Calculated properties

compound	symmetry	case	method	remark	result
dimerized Si(100) (2×1) with a monolayer of H, one on each dimer atom	-	surface Si atom (bonded to H and 2 Si; 0.1 Å above the adsorbate-free surface's top heavy atom) beside adsorbed atomic H, surface coverage 0.85 nm⁻²	r2SCAN ΔSCF on r2SCAN+rVV10 geometries	its lab check passed, but had no case like this; a bond of the surface opens	Si 2p3/2 CLS in the initial-state approximation, relative to the substrate peak 0.05 eV
bare Ni(111) substrate	-	ordered monolayer of the thiol C6HF5S (R-SH → RS* + ½ H2, R = pentafluorophenyl), molecules packed at 3.21 per nm², 2 to a cell	optB88-vdW on rev-vdW-DF2 geometries	this kind of calculation missed its lab check; such changes were mostly too negative; noisy by about 0.05 eV	WF shift vs. uncoated substrate -0.10 eV
Cl interstitial in amorphous In-Ga-Zn-O (In:Ga:Zn = 2:1:1)	-	mean over sites, E_F = E_CBM, vs. ½Cl2	HSE06 (relaxed in HSE06)	a learned potential made the glass; not checked against measurements	defect formation energy E^f[X^q] for q = -1 -0.87 eV
AlN (aluminium nitride)	-	zinc-zinc pair (Zn_Al–Zn_Al), charge -1, spin 1/2, about Cs symmetry, nucleus: Zn with 4 N at 1.99 to 2.04 Å, part of the defect, 2.03 Å from the atom with the most spin	PBEsol on HSE06 geometries	-	C_Q(⁶⁷Zn) 19.8 MHz; Voronoi spin population of the atom 0.048 electrons
NbOI2-type TaOF2 monolayer	-	energy-minimized from a polar starting model	GGA-PBEsol	not checked against measurements; it has no polar well	periodicity along the metal-oxygen chain axis 3.833 angstrom; lattice constant along the halogen-bridged axis 5.855 angstrom; height difference h between the uppermost and lowermost atomic planes 3.17 angstrom; metal-metal distance alternation across the halogen bridges, long minus short 0.501 angstrom
RhAl (rhodium aluminide)	Pm-3m	Mo solute, chemical-potential range limited by precipitation of the pure elements or by vacancies forming spontaneously, without other compounds as competing phases	PBEsol on r2SCAN geometries	the same calculation in r2SCAN missed its lab check	Q (V_Rh mechanism, equilibrium, Rh-rich, from the most stable site) 6.09 eV; Q (V_Al mechanism, equilibrium, Rh-rich, from the most stable site) 3.03 eV; Q (V_Rh mechanism, equilibrium, Al-rich, from the most stable site) 3.51 eV; Q (V_Al mechanism, equilibrium, Al-rich, from the most stable site) 8.19 eV
•N≡Ga3 dangling bond with the N replaced by S, near the interface of SiO2 on polar-face GaN	-	d = 1.1 Å into GaN, interface 2: N-polar GaN(000-1)/SiO2	HSE	one site in one model; shallow levels aren't counted; the carrier is trapped on other atoms nearby	stable charge state at the VBM of GaN 1 e; equilibrium charge state with E_F at the conduction band edge of GaN 0.00 e
ZrN (zirconium(III) nitride)	Fm-3m	vacancy-mediated migration of hafnium, substitutional on the Zr site, paired with a Zr vacancy, chemical potentials limited by the elemental phases or spontaneous vacancy formation, competing compounds neglected	r²SCAN	this method missed its lab check; diffusion in real samples may be far faster	activation energy of diffusion with equilibrium vacancies, Zr-rich 6.69 eV; activation energy of diffusion with equilibrium vacancies, N-rich 4.47 eV
amorphous indium gallium zinc oxide with an atomic ratio of In:Ga:Zn = 1:2:1	-	Zn atom (neighbours O at 1.93, 1.93 and 2.08 Å; nearest metal Ga at 2.81 Å; 2.14 Å from the defect) at an O vacancy with one H 2.0 Å away (charge 0; as H on metal; the missing O was bonded to 2 Ga and 1 Zn; the metals nearest to the vacant site are Ga at 1.6 Å, Zn at 2.1 Å, Ga at 2.3 Å, Ga at 3.1 Å and Zn at 3.1 Å)	r²SCAN	a learned potential made the glass; this form is never the stable one in HSE06	s-projected atomic spin population (PAW sphere) 0.050 electrons; p component of the local spin magnetization in the PAW sphere 0.052 electrons; d-orbital spin population in the atom's PAW sphere 0.012 electrons
bcc Mo Σ13 (431)[-111] symmetric tilt grain boundary containing Sc	-	1.01 nm² per solute atom	RPBE	only its sign in r2SCAN was checked against measurements	Rice-Wang change in work of separation per solute atom, solute left in its as-cleaved position (negative if embrittling) -0.33 eV
interstitial oxygen near the interface between amorphous Al2O3 and the underlying amorphous InGa3Zn2O8	-	distance 5.8 Å into a-InGa3Zn2O8 from interface 1, bonding: 1 O (q = +2), 1 Ga + 2 In + 1 Zn (q = -2)	HSE	one site in one model; the defect moves or rebonds away from this site	net magnetic moment (spin only) in charge state 0 0.00 μB; shortest bond distance from the O atom, to a neighbouring Ga, charge state 0 1.889 angstrom; net atomic charge on the O atom from IAO population analysis, charge state 0 -0.92 e
beta-gallia	C2/m	vacancy-zirconium pair (V_O–Zr_Ga), Ga site with 6 O neighbours at a mean 2.00 Å and O site with 3 Ga neighbours at a mean 1.87 Å, magnetic moment 1 μ_B at q = +2 and 0 μ_B at q = +1, metastable configuration at q = +2	r²SCAN	one charge is never the lowest (negative U); the pair isn't bound at some charges; the host also self-traps holes; from an extrapolated curve; such barriers missed their lab check, and real ones can be far lower	classical h⁺ capture barrier (CCD curve crossing, q_initial = +1) 0.05 eV; E_b (Marcus), hole capture, q = +1 0.06 eV